Computed values

1. gas-phase reaction SnCl3(O2CH) → SnHCl3 + CO2: ωB97M-V//PBE0-D3(BJ) (remark: not checked against measurements) reaction enthalpy at 298 K 18.0 kJ/mol, Gibbs energy of reaction at 298 K and 1 bar -25 kJ/mol, Gibbs energy of reaction at 500 K and 1 bar -55 kJ/mol, Gibbs energy of reaction at 700 K and 1 bar -86 kJ/mol
2. amorphous indium gallium zinc oxide with an atomic ratio of In:Ga:Zn = 1:1:2, O atom (bonded to 1 Ga and 3 Zn; 2.84 Å from the defect) at an O vacancy holding one H (charge -1; as H on metal; the missing O was bonded to 1 In and 2 Zn; nearest metals Zn at 1.6 Å, Zn at 1.9 Å, In at 2.0 Å, Zn at 3.0 Å and Zn at 3.1 Å): LAK on r2SCAN geometries (remark: such values missed their lab check; a learned potential made the glass; it may ionize in a larger cell; metals trap two of the electrons, and in HSE06 such forms are almost never as stable as charge +1; the sign means little, as η is near 1) quadrupole coupling C_Q of ¹⁷O 1.98 MHz
3. the gas-phase dissociative ionization e⁻ + HNSi → NH⁺ + Si + 2 e⁻, parent molecule: iminosilylene: PBE0-D3(BJ)//ωB97X-D3(BJ) (remark: not checked against measurements; a ground state's spin is unsure) thermochemical threshold energy at 0 K 19.95 eV
4. reaction Ni(cyclo[CCHCHCHCH])* → Ni* + cyclo[CCHCHCHCH]* on Ni-terminated δ-Ni2Si(100) (axes b < a < c): harmonic transition-state theory on rev-vdW-DF2 (remark: this method missed its lab check on barriers; the saddle has no imaginary mode on a rigid slab) log10 of the forward rate constant in s⁻¹ (200 °C) 4.7, log10 of the forward rate constant in s⁻¹ (300 °C) 6.1, log10 of the forward rate constant in s⁻¹ (400 °C) 7.0, log10 of the backward rate constant in s⁻¹ (300 °C, per site at unit coverages) 10.2
5. gas-phase electron-impact dissociative ionization Fe(CO)4(PH3) + e⁻ → CO⁺ + Fe(CO)3(PH3) + 2e⁻: B2GP-PLYP-D3(BJ)//ωB97X-D3(BJ) (remark: not checked against measurements; the double hybrid and the other functionals disagree; a ground state's spin is unsure; spin-contaminated) thermochemical threshold energy at 0 K 17.81 eV
6. tetragonal dimolybdenum nitride (Mo2N) in I4_1/amd, suspended 0.8 nm diameter [100]-oriented nanowire, 18 atoms per repeat, as Mo12N6, 300 K, current along the wire: DFT (r2SCAN) (remark: not checked against measurements; partly reconstructed from the ideal cut) ballistic conductance (Fermi level shifted by -0.2 eV) 6.64 G₀, ballistic conductance (Fermi level shifted by -0.1 eV) 5.89 G₀, ballistic conductance (Fermi level shifted by +0.1 eV) 3.76 G₀, ballistic conductance (Fermi level shifted by +0.2 eV) 4.90 G₀
7. adsorbate-free W (110) facet, F atom (bonded to 2 W of the surface) of reacted SiF4 (split into F3Si (on W) and F (on W)), coverage 0.88 per nm²: PBEsol ΔSCF on r2SCAN+rVV10 geometries (remark: not checked against measurements; other products may be lower) core-level F 1s binding-energy shift (relative to F bonded to Si in gaseous SiF4, after adding the adsorbate-free surface's work function) -5.29 eV
8. an isolated pair of neutral C and Tc atoms, lowest electronic state found: scalar-relativistic r2SCAN highest occupied orbital energy (1 Å apart) -2.99 eV, highest occupied orbital energy (1.1 Å apart) -3.29 eV, highest occupied orbital energy (1.2 Å apart) -3.66 eV, highest occupied orbital energy (1.3 Å apart) -4.45 eV, highest occupied orbital energy (1.4 Å apart) -4.67 eV
9. wurtzite-phase GaN, (0001) film at -3% biaxial strain: r2SCAN+rVV10 volume per cation site 21.59 Å³, c/a ratio 1.704, mean internal parameter u 0.3686, mean in-plane stress (positive if tensile) -15.2 GPa
10. zinc-blende AlAs in F-43m, O on As's site: hybrid DFT (HSE06) (remark: a charge may not be stable; this method missed its lab check) transition level above valence band (+1/0) 1.39 eV, transition level below conduction band (+1/0) 0.69 eV, transition level above valence band (0/-1) 1.42 eV, transition level below conduction band (0/-1) 0.67 eV
11. InGaZnO4 in the amorphous state, O atom (neighbours Ga at 1.86 Å (which has 4 O), Ga at 2.04 Å (5 O), In at 2.15 Å (6 O)), defect-free, quenched sample 3, 1 eV broadening, energy scale calibrated to ZnO's measured peak: r2SCAN with half a core hole (remark: not checked against measurements; a learned potential made the glass) peak cross-section of the O K-edge absorption (1st of 4 peaks) 1.12 Mb, peak cross-section of the O K-edge absorption (2nd of 4 peaks) 1.01 Mb, peak cross-section of the O K-edge absorption (3rd of 4 peaks) 0.74 Mb, peak cross-section of the O K-edge absorption (4th of 4 peaks) 0.42 Mb
12. Si4O5N2 on Si(001), Si atom (bonded to 2 O at 1.62 to 1.66 Å and 2 Si at 2.43 to 2.48 Å; 4.4 Å from the defect's centre; 0.5 Å into the Si from the interface) at interstitial H (charge +1; 0.9 Å into the Si from the interface) in a stack: hybrid DFT (HSE06) (remark: one small model of the interface) intrinsic-atomic-orbital (IAO) charge of Si (ground state) 1.10 e